Computed values

## a-SiO$_{2}$ on a-InGaZnO$_{4}$ (model 2), In atom (bonded to 5 O at 1.99 to 2.39 Å; 4.2 Å from the defect's centre; 1.2 Å into the amorphous InGaZnO4 from the interface) at N on O's site with added H (charge +6; 0.2 Å into the amorphous InGaZnO4 from the interface) in a stack
HSE06 ΔSCF results
remark: atoms' shifts narrowly missed their lab check; one small model of the interface; includes a wider rearrangement of the stack; an unsure alignment
E$_{B}$(In 3d, with defect) − E$_{B}$(In 3d, same atom without defect): 1.40 eV

## amorphous mixed oxide of indium, gallium and zinc in the atomic proportions 5:1:3, In atom (neighbours O at 2.03, 2.09, 2.12 and 2.39 Å; H at 1.80 Å; nearest metal Zn at 3.25 Å; 1.8 Å from the defect) at an O vacancy holding two H (charge 0; as two H on metals; the missing O was bonded to 2 In, 1 Ga and 1 Zn; nearest metals Zn at 2.1 Å, Ga at 2.1 Å, In at 2.2 Å, In at 2.3 Å and In at 3.4 Å)
r²SCAN ΔSCF results
remark: not checked against measurements; a learned potential made the glass
In 3d core-level binding energy shift relative to the In average in the defect-free film: -0.38 eV

## a-InZnO (In:Zn = 1:1), In atom (with a share of the trapped electrons; neighbours O at 2.14, 2.15 and 2.21 Å; nearest metal Zn at 2.75 Å; 3.14 Å from the defect) at interstitial H (charge -1; as a hydroxyl; nearest metals Zn at 2.5 Å, Zn at 2.7 Å, In at 2.8 Å, In at 2.8 Å and In at 3.0 Å)
LAK ΔSCF on r²SCAN geometries results
remark: not checked against measurements; a learned potential made the glass; it may ionize in a larger cell; metals trap two of the electrons, and in HSE06 such forms are almost never as stable as charge +1; without the cell's charged background, about 0.2 eV higher per unit of positive charge
In 3d core-level binding energy shift relative to the In average in the defect-free film: -0.12 eV

## amorphous mixed oxide of indium, gallium and zinc in the atomic proportions 2:1:2, metal with a share of the trapped electrons at interstitial H (charge -1; with two electrons trapped on metals)
HSE06 ΔSCF on r²SCAN geometries results
remark: not checked against measurements; a learned potential made the glass; without the cell's charged background, about 0.2 eV higher per unit of positive charge; most sites may ionize in a larger cell; some sites aren't minima in HSE06; most sites include a lasting rearrangement of the glass; most sites are probably less stable than at charge +1
mean In 3d core-level binding-energy shift over 34 In sites (relative to the In mean in the defect-free film): -0.57 eV
lowest In 3d binding energy shift among 34 In sites with respect to the In average in the defect-free film: -1.05 eV
In 3d chemical shift with respect to the average In 3d binding energy in the defect-free film, highest of 34 sites where that atom is indium: 0.01 eV
avg. ΔBE(In 3d) (8 sites bonded to 3 O, vs. mean In BE of the defect-free film): -0.52 eV
avg. ΔBE(In 3d) (16 sites bonded to 4 O, vs. mean In BE of the defect-free film): -0.68 eV
avg. ΔBE(In 3d) (9 sites bonded to 5 O, vs. mean In BE of the defect-free film): -0.41 eV

## all-amorphous HfO$_{2}$-on-In$_{3}$GaZn$_{2}$O$_{8}$ stack, In atom (bonded to 5 O at 2.00 to 2.28 Å; 3.6 Å from the defect's centre; 2.9 Å into the amorphous In3GaZn2O8 from the interface) at N on O's site with added H (charge +5; spin moment 1 μB; 1.8 Å into the amorphous In3GaZn2O8 from the interface) in a stack
r²SCAN ΔSCF on HSE06 geometries results
remark: atoms' shifts narrowly missed their lab check; one small model of the interface; the mean of any spin-split line; includes a wider rearrangement of the stack; atoms move off their sites
E$_{B}$(In 3d, with defect) − E$_{B}$(In 3d, same atom without defect): 1.03 eV

## amorphous mixed oxide of indium, gallium and zinc in the atomic proportions 1:3:6, In atom (neighbours O at 2.05, 2.08, 2.16, 2.22 and 2.22 Å; nearest metal Zn at 2.97 Å; 2.37 Å from the defect) at an O vacancy (charge +2; the missing O was bonded to 1 In and 3 Zn; nearest metals Zn at 2.2 Å, Zn at 2.2 Å, Zn at 2.3 Å, In at 2.4 Å and Zn at 3.0 Å)
r²SCAN ΔSCF results
remark: not checked against measurements; a learned potential made the glass; includes a lasting rearrangement of the glass; without the cell's charged background, about 0.2 eV higher per unit of positive charge
In 3d core-level binding energy shift relative to the In average in the defect-free film: 0.16 eV

## a-InZnO (In:Zn = 5:1), In atom (neighbours O at 2.08, 2.13, 2.15, 2.18 and 2.21 Å; H at 1.89 Å; nearest metal Zn at 3.13 Å; 1.89 Å from the defect) at an O vacancy with one H 4.1 Å away (charge +1; as H on metal; the missing O was bonded to 4 In; the metals nearest to the vacant site are In at 2.2 Å, In at 2.3 Å, In at 2.5 Å, In at 2.7 Å and Zn at 2.9 Å)
HSE06 ΔSCF on r²SCAN geometries results
remark: not checked against measurements; a learned potential made the glass; without the cell's charged background, about 0.2 eV higher per unit of positive charge
In 3d core-level binding energy shift relative to the In average in the defect-free film: -0.25 eV

## amorphous InGaZnO$_{4}$, In atom (neighbours O at 2.02, 2.07, 2.22 and 2.22 Å; H at 1.74 Å; nearest metal Ga at 3.00 Å; 1.74 Å from the defect) at an O vacancy holding one H (charge -1; as H on metal; the missing O was bonded to 3 In; nearest metals In at 1.7 Å, In at 1.8 Å, In at 2.2 Å, Zn at 3.1 Å and In at 3.2 Å)
LAK ΔSCF on r²SCAN geometries results
remark: not checked against measurements; a learned potential made the glass; it may ionize in a larger cell; metals trap two of the electrons, and in HSE06 such forms are almost never as stable as charge +1; without the cell's charged background, about 0.2 eV higher per unit of positive charge
In 3d core-level binding energy shift relative to the In average in the defect-free film: -0.66 eV

## amorphous mixed oxide of indium, gallium and zinc in the atomic proportions 2:3:1, In atom (neighbours O at 2.03, 2.09 and 2.10 Å; H at 1.72 Å; nearest metal In at 3.16 Å; 1.72 Å from the defect) at an O vacancy holding two H (charge 0; as two H on metals; the missing O was bonded to 2 In and 1 Ga; nearest metals Ga at 1.8 Å, In at 2.1 Å, In at 2.5 Å, Ga at 3.0 Å and Zn at 3.0 Å)
r²SCAN ΔSCF results
remark: not checked against measurements; a learned potential made the glass
In 3d core-level binding energy shift relative to the In average in the defect-free film: 0.19 eV

## all-amorphous Al$_{2}$O$_{3}$-on-InGa$_{3}$Zn$_{2}$O$_{8}$ stack, In atom (bonded to 6 O at 2.05 to 2.49 Å; 2.5 Å from the defect's centre; 1.5 Å into the amorphous InGa3Zn2O8 from the interface) at an O vacancy with added 2 H (charge +2; 0.1 Å into the amorphous Al2O3 from the interface) in a stack
HSE06 ΔSCF results
remark: atoms' shifts narrowly missed their lab check; one small model of the interface; includes a wider rearrangement of the stack
E$_{B}$(In 3d, with defect) − E$_{B}$(In 3d, same atom without defect): 0.83 eV

## amorphous In-Ga-Zn oxide (In:Ga:Zn = 10:1:1), In atom (with a share of the trapped electrons; neighbours O at 2.07, 2.13 and 2.13 Å; H at 2.34 Å; nearest metal In at 2.97 Å; 1.66 Å from the defect) at an O vacancy with one H 3.6 Å away (charge -1; as H on metal; the missing O was bonded to 3 In and 1 Zn; the metals nearest to the vacant site are In at 1.7 Å, In at 2.0 Å, In at 2.3 Å, In at 3.5 Å and In at 3.9 Å)
r²SCAN ΔSCF results
remark: not checked against measurements; a learned potential made the glass; it may ionize in a larger cell; metals trap two of the electrons, and in HSE06 such forms are almost never as stable as charge +1; without the cell's charged background, about 0.2 eV higher per unit of positive charge
In 3d core-level binding energy shift relative to the In average in the defect-free film: -0.25 eV

## a-InZnO (In:Zn = 1:2), In atom (neighbours O at 2.15, 2.18, 2.21, 2.24, 2.28 and 2.28 Å; nearest metal Zn at 3.00 Å), pristine, quenched model 5
LAK ΔSCF on r²SCAN geometries results
remark: not checked against measurements; a learned potential made the glass
In 3d core-level binding energy shift relative to the In average in the defect-free film: 0.02 eV